orthorhombic Cs$_{2}$Ni$_{2}$PtSe$_{4}$ (space group No. 69) by r2SCAN+rVV10 -> E_above_hull 1 meV/atom, cohesive energy per atom 3.94 eV atom⁻¹, calculated density 6.22 g/cm³, DFT+SOC formation energy -0.783 eV atom⁻¹